{"compound": "CGe₅Sn₆", "space_group": "#1", "system": "Si at the Ge position (SiGe) (site 5 of 5), 1 in 10", "method": "r2SCAN", "D(E) averaged from about 0.4 eV below to about 0.4 eV above EF [states/eV per atom]": 0.156}
{"compound": "Hf₆InPb", "space_group": "#187", "method": "r2SCAN", "D(E) averaged from about 0.4 eV below to about 0.4 eV above EF [states/eV per atom]": 0.692, "isotropic shear modulus μ (Hill approximation) [GPa]": 43.35, "Hill Young's modulus EH [GPa]": 115.5, "polycrystalline Poisson's ratio ν (Hill average)": 0.333, "longitudinal acoustic velocity (polycrystalline average) [km/s]": 3.608, "transverse elastic wave velocity in the polycrystal [km/s]": 1.807}
{"compound": "BiCaFe₂O₆", "space_group": "#146", "system": "Mn at the Fe position (MnFe) (site 2 of 2), 25% Mn", "method": "r2SCAN", "D(E) averaged from about 0.4 eV below to about 0.4 eV above EF [states/eV per atom]": 0.155, "spin polarization near the Fermi level [%]": 30.34, "net magnetic moment of the simulation cell (spin only) [μ_B]": 17, "largest atomic spin magnetic moment [μ_B]": 3.849}
{"compound": "Ga₆RhY₂", "space_group": "#147", "method": "PBEsol", "D(E) averaged from about 0.4 eV below to about 0.4 eV above EF [states/eV per atom]": 0.547}
{"compound": "S₃Sc₄Se", "space_group": "#65", "system": "neutral S antisite on the Se site (SSe), 32-atom cell", "method": "r²SCAN+SOC", "D(E) averaged from about 0.4 eV below to about 0.4 eV above EF [states/eV per atom]": 0.494}
{"compound": "P₃SeY₄", "space_group": "#139", "system": "neutral P self-interstitial (Pᵢ), 32-atom cell", "method": "r2SCAN", "D(E) averaged from about 0.4 eV below to about 0.4 eV above EF [states/eV per atom]": 0.239}
{"compound": "W2Ir5Pt", "space_group": "Amm2", "system": "Ag substituting for Ir (site 2 of 3), 1 in 20", "method": "PBEsol", "D(E) averaged from about 0.4 eV below to about 0.4 eV above EF [states/eV per atom]": 0.682}
{"compound": "MoSnTi", "space_group": "#139", "system": "neutral Sn vacancy (VSn), 30-atom cell", "method": "LAK", "D(E) averaged from about 0.4 eV below to about 0.4 eV above EF [states/eV per atom]": 0.719}
{"compound": "Cu₂InPd", "space_group": "#123", "method": "rev-vdW-DF2", "D(E) averaged from about 0.4 eV below to about 0.4 eV above EF [states/eV per atom]": 0.362}
{"compound": "CaIn₆Pd₆", "space_group": "#12", "system": "neutral In vacancy (VIn) (14-fold site), 26-atom cell", "method": "BEEF-vdW", "D(E) averaged from about 0.4 eV below to about 0.4 eV above EF [states/eV per atom]": 0.471}
{"compound": "CuIrMg₂O₆", "space_group": "#146", "method": "HSEsol", "D(E) averaged from about 0.4 eV below to about 0.4 eV above EF [states/eV per atom]": 0.406}
{"compound": "AgMo₆Pt", "space_group": "#200", "system": "Ni at the Pt position (NiPt), 1 in 4", "method": "PBEsol", "D(E) averaged from about 0.4 eV below to about 0.4 eV above EF [states/eV per atom]": 0.906}
{"compound": "Zr2S", "space_group": "P63/mmc", "system": "neutral Zr vacancy, 24-atom cell", "method": "r2SCAN", "D(E) averaged from about 0.4 eV below to about 0.4 eV above EF [states/eV per atom]": 0.587}
{"compound": "Ti6PdSn", "space_group": "Pm-3", "system": "W substituting for Ti, 1 in 24", "method": "SG4", "D(E) averaged from about 0.4 eV below to about 0.4 eV above EF [states/eV per atom]": 1.173}
{"compound": "ClMo₃Se₇Ta", "space_group": "#8", "system": "far pair", "method": "HSE06+D3(BJ)", "D(E) averaged from about 0.4 eV below to about 0.4 eV above EF [states/eV per atom]": 0.221}
{"compound": "Co₂Ni", "space_group": "#141", "method": "r2SCAN", "D(E) averaged from about 0.4 eV below to about 0.4 eV above EF [states/eV per atom]": 0.867, "spin polarization near the Fermi level [%]": -70.43, "largest atomic spin magnetic moment [μ_B]": 1.928}
{"compound": "Fe₂GeSi", "space_group": "#123", "method": "SCAN", "remark": "doubtful", "D(E) averaged from about 0.4 eV below to about 0.4 eV above EF [states/eV per atom]": 0.298}
{"compound": "Se₄Ti₃", "space_group": "#176", "system": "N at the Se position (NSe) (6-fold site), 1 in 16", "method": "GFN1-xTB (tight binding)", "remark": "doubtful: the average over energy may be far from the value at the Fermi level itself, and can even change the other way", "D(E) averaged from about 0.4 eV below to about 0.4 eV above EF [states/eV per atom]": 2.598}
{"compound": "BaLa₂Pt", "space_group": "#166", "system": "neutral H interstitial defect (Hᵢ), 28-atom cell", "method": "HSE06", "D(E) averaged from about 0.4 eV below to about 0.4 eV above EF [states/eV per atom]": 1.125}
{"compound": "BaCaGaIr", "space_group": "#160", "method": "r2SCAN", "D(E) averaged from about 0.4 eV below to about 0.4 eV above EF [states/eV per atom]": 0.791}
{"compound": "Ge₂Ni₂Yb", "space_group": "#139", "method": "HSE06", "D(E) averaged from about 0.4 eV below to about 0.4 eV above EF [states/eV per atom]": 0.513}
{"compound": "quadruple perovskite CaCu₃Mn₄O₁₂", "method": "PBEsol", "D(E) averaged from about 0.4 eV below to about 0.4 eV above EF [states/eV per atom]": 0.191, "spin polarization near the Fermi level [%]": -2.20, "largest atomic spin magnetic moment [μ_B]": 2.279}
{"compound": "CHfRu₃", "space_group": "#221", "system": "neutral C vacancy (VC), 40-atom cell", "method": "r2SCAN", "D(E) averaged from about 0.4 eV below to about 0.4 eV above EF [states/eV per atom]": 0.397}
{"compound": "MoS₃SeV", "system": "I at the S position (I_{S}) (site 2 of 3) in a sheet, 5.56% I", "method": "MGGAC", "D(E) averaged from about 0.4 eV below to about 0.4 eV above EF [states/eV per atom]": 0.452}
{"compound": "N₆Nb₂TiV₃", "space_group": "#1", "system": "neutral N vacancy (Vac_{N}) (site 4 of 6), 36-atom cell", "method": "HSE06", "D(E) averaged from about 0.4 eV below to about 0.4 eV above EF [states/eV per atom]": 0.377}
{"compound": "Sc4C2SbTe", "space_group": "P-6m2", "system": "neutral Te-on-Sc antisite (site 1 of 2), 32-atom cell", "method": "MS-PBEl", "D(E) averaged from about 0.4 eV below to about 0.4 eV above EF [states/eV per atom]": 0.346}
{"compound": "CrPt₂W₅", "space_group": "#115", "method": "PBEsol", "D(E) averaged from about 0.4 eV below to about 0.4 eV above EF [states/eV per atom]": 0.955, "spin polarization near the Fermi level [%]": -5.49, "largest atomic spin magnetic moment [μ_B]": 0.784, "enthalpy of mixing ΔH_mix from the Pm-3n end members Cr₃Pt and W₃Pt [meV/atom]": 14.86}
{"compound": "AsC₂GaTi₄", "space_group": "#187", "method": "SG4", "D(E) averaged from about 0.4 eV below to about 0.4 eV above EF [states/eV per atom]": 0.476}
{"compound": "B₂CCaPt₂", "space_group": "#139", "system": "neutral B vacancy (VB), 30-atom cell", "method": "optB88-vdW", "D(E) averaged from about 0.4 eV below to about 0.4 eV above EF [states/eV per atom]": 0.226}
{"compound": "Mo₄Si₃W₂", "space_group": "#5", "method": "mBEEF", "D(E) averaged from about 0.4 eV below to about 0.4 eV above EF [states/eV per atom]": 0.449}
{"compound": "Al₂In₄N₃P₃", "space_group": "#8", "system": "Se at the P position (SeP) (next to 2 Al and 2 In), 1 in 9", "method": "optPBE-vdW", "D(E) averaged from about 0.4 eV below to about 0.4 eV above EF [states/eV per atom]": 0.084}
{"compound": "Ba₄GaSn₈TlZn₆", "space_group": "#121", "method": "PBEsol", "D(E) averaged from about 0.4 eV below to about 0.4 eV above EF [states/eV per atom]": 0.279, "maximum zone-centre phonon frequency ω_max of the modelled cell [cm-1]": 189.2, "enthalpy of mixing ΔH_mix from the P-4m2 end members Ba₂Zn₃GaSn₄ and Ba₂Zn₃TlSn₄ [meV/atom]": -1.765}